First-principles data

Formula  Symmetry  Functional  Remark  ΔHf [eV atom⁻¹]
tetragonal SrAg2Bi2  P4/nmm, tetragonal  LDA  doubtful: it includes the strain energy of another functional's geometry  -0.32
tetragonal SrScAs  P4/nmm, tetragonal  OFR2  doubtful: it includes the strain energy of another functional's geometry  -0.97
monoclinic KAlTi2O6  C2/c, monoclinic  MACE-MPA-0 (machine-learned potential)  -  -3.03
MgSc2Au  P4/mmm  r²SCAN  -  -0.49
Ni5AsTeSe  Cmcm  LDA  doubtful: it includes the strain energy of another functional's geometry  -0.13
monoclinic ordered PbSnSe0.5Te0.75S0.75  Pm, monoclinic  vdW-DF3-opt2  doubtful: it includes the strain energy of another functional's geometry  -0.44
tetragonal Y5RuCu4  P4/mmm, tetragonal  r²SCAN+SOC  doubtful: it includes the strain energy of another functional's geometry  -0.28
tetragonal ZrNi2Cu  I4/mmm, tetragonal  BEEF-vdW  doubtful: it includes the strain energy of another functional's geometry  -0.32